According to r2SCAN+rVV10, a surface In atom (bonded to 3 P, and to Cl of the adsorbate; 0.3 Å below the adsorbate-free surface's top heavy atom) beside reacted SiHCl3 (split into Cl2HSi (on P) and Cl (on In)) on clean InP(110) surface (adsorption density 0.68 nm⁻²) (remark: other products may be lower) has a distance from In to its nearest bonded P neighbour of 2.51 Å, a maximum In–P bond length of 2.67 Å and a surface–adsorbate In–Cl bond length of 2.38 Å.